{"compound": "ZnEu2BaO5", "space_group": "#62", "method": "r²SCAN", "electron mass (along c) [m_e]": 5.2, "electron mass (along b) [m_e]": 13, "electron mass (along a) [m_e]": 34}
{"compound": "MnAg2SbSe4", "space_group": "#31", "method": "r²SCAN+rVV10", "elastic constant (C44) [GPa]": 8.4, "elastic constant (C55) [GPa]": 5.4, "elastic constant (C66) [GPa]": 5.0}
{"compound": "SnNbSe2", "space_group": "P-6m2", "method": "r²SCAN", "electrons per atom (filled shells, Se 4p)": 4.3, "band centre from the Fermi level (filled shells, Se 4p) [eV]": -3.54}
{"compound": "OsTl3Cl7", "space_group": "#8", "method": "r²SCAN+rVV10", "volume [Å³ per atom]": 28.6}